La6GeBi2Te3 (C2/m), neutral La interstitial, 36-atom cell
functional: rev-vdW-DF2
DOS near EF (about ±0.4 eV): 0.443 states/eV per atom

CaZn3F8 (Cm), neutral F interstitial, 36-atom cell
functional: DD-r2SCANH
calculated largest eigenvalue gap in the neighborhood of the Fermi level: 7.472 eV
calculated ε(lowest unoccupied) − ε(highest occupied): 2.019 eV
total magnetization of the cell: 1 Bohr magnetons
largest atomic spin magnetic moment: 0.643 Bohr magnetons

Ba2CdB2O6 (C2/m), (100) surface, 4.2 Å film
functional: GGA-PBEsol
surface energy σ: 0.77 J/m^2

ScNiAlO4 (Imma), neutral Ni vacancy, 28-atom cell, from the pure elements
functional: HSE
remark: not the ground state; doubtful: it includes the strain energy of another functional's geometry
defect formation energy: 5.57 eV

FrCdI3 (C2/m), (001) surface, 18.2 Å film
functional: r2SCAN+D3(BJ)-ATM
surface energy σ: 0.11 J/m^2

Y-Lu-Au compound YLuAu6 (Pmm2, orthorhombic)
functional: r²SCAN
DOS near EF (about ±0.4 eV): 0.337 states/eV per atom
energy relative to the composition-weighted average of YAu3 and LuAu3 in their Pmmn forms: 1.394 meV/atom

ZrTi2N3 (zirconium titanium nitride) (C2/m, monoclinic)
functional: MS2
DOS near EF (about ±0.4 eV): 0.400 states/eV per atom

Nb-Ru-Ir compound Nb3Ru7Ir2 (P-4m2, tetragonal)
functional: MGGAC
DOS near EF (about ±0.4 eV): 0.940 states/eV per atom

Mn4AuSiC2 (P-6m2), neutral Si-on-Au antisite, 32-atom cell
functional: HSE
DOS near EF (about ±0.4 eV): 0.282 states/eV per atom
degree of spin polarisation around EF: 5.89 %
total magnetization of the cell: 45.52 Bohr magnetons
largest atomic spin magnetic moment: 3.089 Bohr magnetons

Ti-Mo compound TiMo2 (P-3m1, trigonal), (11-20) slab, film thickness 8.8 Å
functional: GGA-PBEsol
work function Φ: 4.50 eV

Bi2OS2 (Cmc21, orthorhombic)
functional: GGA-PBEsol
50th-percentile optical transition energy: 3.517 eV

Zr-Ag-In compound Zr5AgIn3 (P63/mcm, hexagonal)
functional: GGA-PBEsol
DOS near EF (about ±0.4 eV): 0.902 states/eV per atom

Rh-Co-Pt compound Rh2Co8Pt (C2/m, monoclinic)
functional: GGA-PBEsol
DOS near EF (about ±0.4 eV): 1.299 states/eV per atom
degree of spin polarisation around EF: -35.37 %
largest atomic spin magnetic moment: 1.751 Bohr magnetons

Zr2Pd2AlSb (zirconium palladium aluminum antimonide) (I-42d, tetragonal), (110) slab, film thickness 8.8 Å
functional: WC
remark: doubtful: it includes the strain energy of another functional's geometry
surface energy σ: 1.88 J/m^2

ordered CsMg0.5Zn0.5TlF4 (Amm2, orthorhombic)
functional: r²SCAN
remark: doubtful
electron effective mass: 0.61 mₑ

Ga5AlP6 (gallium aluminum phosphide) (Pmm2, orthorhombic), N_P center (site 1 of 4), site fraction 1/12
functional: r²SCAN
lattice parameter a: 3.798 Å
b: 11.42 Å
unit-cell parameter c: 5.344 Å
⟨d⟩ from the doped site to its 4 NNs: 2.021 Å
relative variation of the volume per atom: -4.907 %

Hf-Ni-Zn compound Hf3Ni2Zn9 (Immm, orthorhombic), (010) slab, film thickness 9.1 Å
functional: mBEEF
work function Φ: 4.52 eV

GeSi3VW (Amm2, orthorhombic), Hf_W center, site fraction 1/6
functional: r²SCAN
ΔE_sub: 0.32 eV

ZrGeO4 (P21/c), (010) surface, 7.0 Å film
functional: GGA-PBEsol
EA: 4.66 eV

Ba3Au2Zn2P4 (barium gold zinc phosphide) (P-3m1, trigonal)
functional: r²SCAN
lattice parameter a: 4.322 Å
unit-cell parameter c: 16.56 Å

Nb-Ir-Pd compound Nb5Ir4Pd (P4/mmm, tetragonal), (110) slab, film thickness 6.0 Å
functional: HSE
work function Φ: 4.28 eV

La-Ir-Al compound LaIrAl (Pnma, orthorhombic), (010) slab, film thickness 8.5 Å
functional: optB88-vdW
work function Φ: 3.13 eV

La-Rh-Co compound La6RhCo (R-3, rhombohedral)
functional: BLYP
DOS near EF (about ±0.4 eV): 1.270 states/eV per atom

W-Mo-Ir-Co compound WMoIr3Co3 (P-6m2, hexagonal), neutral V_Ir center, 24 atoms per supercell
functional: GGA-PBEsol
average outward displacement of the defect's nearest neighbors: -0.040 Å
maximum host-atom displacement: 0.107 Å

CaNi3Al2 (P6/mmm), Zr substituting for Ca, 1 in 6
functional: r2SCAN+rVV10
ΔE_sub: -0.27 eV

HKSe3 (P-1, triclinic), (100) slab, film thickness 18.9 Å
functional: HISS
remark: doubtful: it includes the strain energy of another functional's geometry
surface energy σ: 0.10 J/m^2

Pb7SSe2Te4 (P1, triclinic)
functional: HSE12s
calculated largest eigenvalue gap in the neighborhood of the Fermi level: 0.685 eV
calculated ε(lowest unoccupied) − ε(highest occupied): 0.685 eV

ZnSb2 (zinc antimonide) (P21/c, monoclinic), (001) slab, film thickness 8.6 Å
functional: HSE
EA: 3.65 eV

HfWSi (hafnium tungsten silicide) (Pnma, orthorhombic), Zn_Si center, site fraction 1/8
functional: N12
remark: doubtful: it includes the strain energy of another functional's geometry
ΔE_sub: 2.00 eV

Co-Cu compound Co4Cu5 (I4/mmm, tetragonal)
functional: MACE-MPA-0 (machine-learned potential)
E_form: 0.15 eV/atom

Lu5ScHf2N8 (lutetium scandium hafnium nitride) (Immm, orthorhombic)
functional: r²SCAN
volume: 12.6 Å³ per atom

Hg2Zn5Te7 (mercury zinc telluride) (I-4m2, tetragonal)
functional: r²SCAN
lattice parameter a: 4.400 Å
unit-cell parameter c: 44.01 Å